Compound & Symmetry & Theory & Result \\
\hline
Mg$_3$WN$_4$ & No. 62 & DFT-r2SCAN & bulk modulus 120 GPa \\
TaNb2SnC2 & P63/mmc & DFT-r2SCAN & net magnetic moment 0.00 μB per atom \\
Ti$_2$Ge$_3$As & No. 63 & DFT-r2SCAN & formation energy -0.50 eV per atom \\
Co$_2$NiSn$_3$ & No. 65 & DFT-r2SCAN & volume 17.0 Å³ per atom \\